{"formula": "Ta2GeSi3", "sg": "Amm2", "xc": "DFT-r2SCAN", "calculated band gap [eV]": 0.00, "experimental value": "TaGe0.5Si1.5 (alloy): band gap = 0 eV (metallic, no gap)"}
{"formula": "CaLaCu2As2", "sg": "P-3m1", "xc": "DFT-r2SCAN", "crystal density [g/cc]": 6.096, "mean nearest-neighbour distance [Å]": 2.645, "a-axis length [Å]": 4.152, "c lattice constant [Å]": 8.318, "avg. NN distance at the Cu site (3 neighbors) [Å]": 2.400}
{"formula": "AuMgAs", "sg": "P63mc", "xc": "MS-B86bl", "cell volume per atom [Å^3/atom]": 19.3}
{"formula": "InPd4Au", "sg": "P3m1", "xc": "PET-OMAD-S (machine-learned potential)", "lowest optical phonon frequency at Γ (imaginary shown as negative) [cm⁻¹]": 41.66}
{"formula": "anatase TiO2", "sg": "I41/amd", "xc": "LAK", "calculated band gap [eV]": 2.69, "experimental value": "band gap = 3.29 eV (anatase)"}
{"formula": "InCdCrF6", "sg": "P312", "xc": "DFT-PBEsol", "K0 [GPa]": 34}
{"formula": "Zn2Zr6P", "sg": "P-62m", "xc": "r²SCAN+D3(BJ)", "calculated band gap [eV]": 0.00}
{"formula": "SbNO", "sg": "Cc", "xc": "DFT-PBEsol", "cell volume per atom [Å^3/atom]": 20.2}